Simulation summary

We ran DFT-r2SCAN on Gd2PdAl3 [P63/mmc] and found that its rigidity modulus is 56 GPa and its elastic modulus is 140 GPa.